Calculated properties

r2SCAN on HSE06 geometries run on monoclinic HfO2 (P21/c), interstitial W, charge -1, spin 1/2, about C1 symmetry, nucleus: O with 3 Hf at 2.13 to 2.21 Å and 1 W at 2.14 Å, 2.14 Å from the atom with the most spin (remark: in a test radical the isotropic part was over 25% off the all-electron value) finished: isotropic ¹⁷O hyperfine coupling a = -3.41 MHz, axial ¹⁷O hyperfine coupling b (A∥ = a + 2b) = -3.79 MHz
HSE06 run on zircon-type HfSiO4, oxygen vacancy, charge -1, spin 1/2, about Cs symmetry, nucleus: O with 1 Si at 1.59 Å and 2 Hf at 2.02 to 2.76 Å, 2.76 Å from the atom with the most spin (remark: this charge is never the stable one) finished: isotropic ¹⁷O hyperfine coupling a = -13.0 MHz, axial ¹⁷O hyperfine coupling b (A∥ = a + 2b) = -1.70 MHz, quadrupole coupling eQVzz/h of ¹⁷O = -3.37 MHz, field-gradient asymmetry η = 0.03, net spin on the atom (in its Voronoi cell) = 0.017 electrons, net s spin on the atom (in its PAW sphere) = 0.001 electrons
DD-PBE0 on HSE06 geometries run on monoclinic ZrO2, arsenic substituting for zirconium, charge -2, spin 1/2, about C1 symmetry, nucleus: O with 1 As at 1.85 Å and 2 Zr at 2.04 to 2.19 Å, 1.85 Å from the atom with the most spin (remark: this charge is never the stable one) finished: isotropic ¹⁷O hyperfine coupling a = -7.09 MHz, axial ¹⁷O hyperfine coupling b (A∥ = a + 2b) = -8.25 MHz, quadrupole coupling eQVzz/h of ¹⁷O = -3.95 MHz, net spin on the atom (in its Voronoi cell) = 0.063 electrons
PBEsol on HSE06 geometries run on cubic Y2O3, oxygen vacancy, charge +1, spin 1/2, about C1 symmetry, nucleus: O with 4 Y at 2.21 to 2.37 Å, 2.21 Å from the atom with the most spin finished: isotropic ¹⁷O hyperfine coupling a = -10.9 MHz, axial ¹⁷O hyperfine coupling b (A∥ = a + 2b) = -2.84 MHz, quadrupole coupling eQVzz/h of ¹⁷O = 0.82 MHz, net spin on the atom (in its Voronoi cell) = 0.048 electrons
HSE06 run on InGaZnO4 (No. 10), fluorine interstitial, Ga and Zn ordered in rows, charge +2, spin 3/2, about Cs symmetry, nucleus: O with 1 Ga at 1.90 Å and 2 Zn at 1.98 to 2.02 Å, 6.61 Å from the atom with the most spin, mean of 2 alike finished: isotropic ¹⁷O hyperfine coupling a = -19.6 MHz, axial ¹⁷O hyperfine coupling b (A∥ = a + 2b) = -19.2 MHz, quadrupole coupling eQVzz/h of ¹⁷O = -5.14 MHz, field-gradient asymmetry η = 0.73, net spin on the atom (in its Voronoi cell) = 0.349 electrons, net s spin on the atom (in its PAW sphere) = 0.009 electrons
r2SCAN on HSE06 geometries run on MgO (No. 225), magnesium–oxygen divacancy, charge -1, spin 1/2, about C4v symmetry, nucleus: O with 6 Mg at 2.09 to 2.13 Å, 3.66 Å from the atom with the most spin, mean of 4 alike (remark: in a test radical the isotropic part was over 25% off the all-electron value) finished: isotropic ¹⁷O hyperfine coupling a = -17.3 MHz, axial ¹⁷O hyperfine coupling b (A∥ = a + 2b) = -3.04 MHz
PBEsol on HSE06 geometries run on sinoite (Si2N2O), aluminum substituting for silicon next to the hydrogen interstitial, charge -1, spin 1/2, about C1 symmetry, nucleus: O with 2 Si at 1.62 Å, 2.39 Å from the atom with the most spin (remark: this charge is never the stable one) finished: isotropic ¹⁷O hyperfine coupling a = -21.3 MHz, axial ¹⁷O hyperfine coupling b (A∥ = a + 2b) = -5.04 MHz, quadrupole coupling eQVzz/h of ¹⁷O = -5.10 MHz, net spin on the atom (in its Voronoi cell) = 0.031 electrons
HSE06 run on bixbyite In2O3, zinc substituting for indium next to an indium vacancy, charge -1, spin 1/2, on the In site with 6 O at a mean 2.18 Å and the In site with 6 O at a mean 2.19 Å, about C1 symmetry, nucleus: O with 1 O at 1.31 Å and 1 In at 2.35 Å, 1.31 Å from the atom with the most spin finished: isotropic ¹⁷O hyperfine coupling a = -43.4 MHz, axial ¹⁷O hyperfine coupling b (A∥ = a + 2b) = -73.5 MHz, quadrupole coupling eQVzz/h of ¹⁷O = -13.8 MHz, field-gradient asymmetry η = 0.79, net spin on the atom (in its Voronoi cell) = 0.416 electrons, net s spin on the atom (in its PAW sphere) = 0.008 electrons
PBEsol on HSE06 geometries run on alpha-quartz SiO2 (No. 154), boron substituting for silicon next to the copper interstitial, charge -1, spin 1/2, about C2 symmetry, nucleus: O with 2 Si at 1.61 to 1.62 Å, 3.39 Å from the atom with the most spin, mean of 2 alike (remark: this charge is never the stable one) finished: isotropic ¹⁷O hyperfine coupling a = -7.34 MHz, axial ¹⁷O hyperfine coupling b (A∥ = a + 2b) = -0.72 MHz, quadrupole coupling eQVzz/h of ¹⁷O = -5.20 MHz, net spin on the atom (in its Voronoi cell) = 0.011 electrons
PBEsol on HSE06 geometries run on rutile SnO2 (P42/mnm), Ti on Sn's site, charge +1, spin 1/2, about C2v symmetry, nucleus: O with 1 Ti at 1.97 Å and 2 Sn at 2.09 Å, 2.79 Å from the atom with the most spin, mean of 4 alike finished: isotropic ¹⁷O hyperfine coupling a = -1.91 MHz, axial ¹⁷O hyperfine coupling b (A∥ = a + 2b) = -5.84 MHz, quadrupole coupling eQVzz/h of ¹⁷O = 4.02 MHz, net spin on the atom (in its Voronoi cell) = 0.037 electrons
PBEsol on HSE06 geometries run on ordered Hf0.5Zr0.5O2 (No. 7), carbon substituting for oxygen next to the hydrogen interstitial, polar orthorhombic phase, Hf and Zr in alternate (001) planes, charge 0, spin 1/2, on the O site with 2 Hf and 1 Zr at a mean 2.11 Å, about C1 symmetry, nucleus: O with 2 Hf at 2.04 to 2.19 Å and 1 Zr at 2.14 Å, 2.63 Å from the atom with the most spin (remark: this charge is never the stable one) finished: isotropic ¹⁷O hyperfine coupling a = -17.7 MHz, axial ¹⁷O hyperfine coupling b (A∥ = a + 2b) = -10.4 MHz, quadrupole coupling eQVzz/h of ¹⁷O = 1.01 MHz, net spin on the atom (in its Voronoi cell) = 0.067 electrons
PBEsol on HSE06 geometries run on sapphire (Al2O3), arsenic substituting for aluminum, charge -1, spin 1/2, about C3 symmetry, nucleus: O with 3 Al at 1.79 to 1.89 Å, 2.59 Å from the atom with the most spin, mean of 3 alike finished: isotropic ¹⁷O hyperfine coupling a = -27.0 MHz, axial ¹⁷O hyperfine coupling b (A∥ = a + 2b) = -6.08 MHz, quadrupole coupling eQVzz/h of ¹⁷O = 2.61 MHz, net spin on the atom (in its Voronoi cell) = 0.045 electrons
HSE06 run on β-Ga2O3 (C2/m), Si on Ga's site next to interstitial O, charge 0, spin 1/2, on the Ga site with 4 O at a mean 1.84 Å, about C1 symmetry, nucleus: O with 1 Si at 1.76 Å, 2 Ga at 1.92 to 2.02 Å and 1 O at 2.01 Å, 2.01 Å from the atom with the most spin (remark: this charge is never the stable one) finished: isotropic ¹⁷O hyperfine coupling a = -58.5 MHz, axial ¹⁷O hyperfine coupling b (A∥ = a + 2b) = -44.4 MHz, net spin on the atom (in its Voronoi cell) = 0.245 electrons, net s spin on the atom (in its PAW sphere) = 0.009 electrons, net p spin on the atom (in its PAW sphere) = 0.219 electrons
r2SCAN on HSE06 geometries run on rutile TiO2, magnesium substituting for titanium, charge -1, spin 1/2, about Cs symmetry, nucleus: O with 3 Ti at 1.94 to 1.98 Å, 2.69 Å from the atom with the most spin, mean of 2 alike (remark: this charge is never the stable one; in a test radical the isotropic part was over 25% off the all-electron value) finished: isotropic ¹⁷O hyperfine coupling a = -5.02 MHz, axial ¹⁷O hyperfine coupling b (A∥ = a + 2b) = -5.15 MHz
r2SCAN on HSE06 geometries run on wurtzite ZnO (P63mc), Au on Zn's site, charge 0, spin 1/2, about Cs symmetry, nucleus: O with 4 Zn at 1.97 to 2.00 Å, 5.31 Å from the atom with the most spin (remark: rough, as it's sensitive to the k-mesh; in a test radical the isotropic part was over 25% off the all-electron value) finished: isotropic ¹⁷O hyperfine coupling a = -5.35 MHz, axial ¹⁷O hyperfine coupling b (A∥ = a + 2b) = -1.82 MHz
PBEsol on HSE06 geometries run on antiferrodistortive SrTiO3, magnesium substituting for titanium, charge -1, spin 1/2, about C1 symmetry, nucleus: O with 2 Ti at 1.90 to 2.06 Å and 4 Sr at 2.75 to 2.79 Å, 5.18 Å from the atom with the most spin (remark: this charge is never the stable one; some of the distortion may be the host's own) finished: isotropic ¹⁷O hyperfine coupling a = -4.07 MHz, axial ¹⁷O hyperfine coupling b (A∥ = a + 2b) = -9.93 MHz, net spin on the atom (in its Voronoi cell) = 0.064 electrons